{"formula": "trigonal Ti5Sc2Ge2N10(0001) surface", "sg": "P-3m1", "xc": "r2SCAN+rVV10", "work function [eV]": 5.2}